Calculations on CaPbTl2Se2Br2 (R3m) with r2SCAN+rVV10 yield a lattice constant a of 4.286 Å, a c of 47.85 Å, a mass density of 6.371 g/cc and a mean NN distance of 3.024 Å.

With DFT (PBEsol), we obtain for LaEuNi₂O₆ (P4/mmm, no. 123) a heat of formation of -2.11 eV per atom.

With DFT (PBEsol), we obtain for La₂PdPtGe₂N₂ (P4̄m2, no. 115) (-0.8% uniaxial strain along [110]) an atomic volume of 17.1 Å³ per atom.

With GW (G0W0@HSE06), we obtain for Na₂La₂BiCl₅ (I4/mmm, no. 139) a theoretical energy band gap of 0.77 eV.

Calculations on Hg2Sn2P3Sb (C2) with MACE-MPA-0 (machine-learned potential) yield a VRH shear modulus G of 14.84 GPa, a Young's modulus (Voigt–Reuss–Hill average) of 40.42 GPa, a Poisson's ratio ν_H in the Hill approximation of 0.362, a polycrystalline longitudinal sound velocity of 3.279 km s⁻¹, a transverse elastic wave velocity in the polycrystal of 1.526 km s⁻¹ and a Debye temperature (elastic) of 168.9 K.

With DFT (r2SCAN), we obtain for Y₆FeAs₂ (P6̄2m, no. 189) a net magnetic moment μ of 0.25 μB per atom.

Calculations on La4GeAsSe2 (Imma) (Imma order with 62% unlike pairs) with SevenNet-0 (machine-learned potential) yield a VRH shear modulus G of 22.33 GPa, a Young's modulus (Voigt–Reuss–Hill average) of 59.95 GPa, a maximum phonon frequency at Γ (simulation cell) of 165.0 cm⁻¹, an energy relative to the ordered P2/m structure of 3.226 meV per atom, a Poisson's ratio ν_H in the Hill approximation of 0.343 and a polycrystalline longitudinal sound velocity of 3.923 km s⁻¹.

Calculations on a two-dimensional crystal of As₂Se₃ with rev-vdW-DF2 yield a theoretical minimum direct energy gap of 0.880 eV.

Calculations on Cd₂ZnS₂Se (Imm2, no. 44) with PBE0@PBE yield a theoretical minimum direct energy gap of 2.776 eV.

Calculations on CoRhAl (P3m1) with DFT (PBEsol) (remark: without LO-TO splitting) yield a highest optical phonon frequency at Γ of 381 cm⁻¹.

Calculations on Ti₈SiC₃ (R3̄m, no. 166) (-1.2% biaxial strain in the (10-10) plane) with PET-OMat-S (machine-learned potential) yield a strain energy E_s of 2.598 meV per atom and an average in-plane normal stress (+ tensile, − compressive) of -2.384 GPa.

With DFT (PBEsol), we obtain for Pd₂CrTe₄ (C2/m, no. 12) (spins up-up-down-down) a largest local magnetic moment (spin contribution) of 2.626 μ_B, a ΔE relative to the FM-initialised state of 13.12 meV per Cr atom and a N(E) within ~0.4 eV of E_F of 0.616 states/eV per atom.